Calculated properties

Be23Si5N22 (space group Pm) by DFT-HSE06 → theoretical E_g^dir 4.09 eV